Simulation summary

MS-B86bl predicts that a neutral Sn-on-Ag antisite in AgAuSn in F-43m (24-atom cell, from the pure elements) has a ΔEf of -0.44 eV.
MS0 gives the (0001) face of ZrCu3 in P63/mmc, #194 (10.4 Å film) a computed band gap of 0.00 eV.
PBEsol gives a neutral V_Zn center (site 3 of 3) in MgHg2Zn3Te6 in P3m1, #156 (48-atom cell, from the pure elements) (remark: doubtful) a ΔEf of 1.89 eV.
HSE06 predicts that a Hg_In center in Pt7In in Fm-3m, #225 (1 in 4) has a density of states within about 0.4 eV of the Fermi energy of 0.797 states/eV per atom.
HSE12 gives Y3Sc3In2N8 in Pm, #6 a computed maximum gap around the Fermi energy of 1.931 eV and a computed gap between the highest occupied and lowest unoccupied levels of 1.931 eV.
vdW-DF3-opt1 predicts that a Pt_V center in bcc vanadium metal (3.12% Pt) has a density of states within about 0.4 eV of the Fermi energy of 1.449 states/eV per atom.
r2SCAN predicts that CrNbF6 in P4/mmm, #123 has a net magnetization of 0.20 μB/atom.
HSEsol gives cadmium hexafluorozirconate in Fm-3m, #225 a computed band gap of 8.14 eV.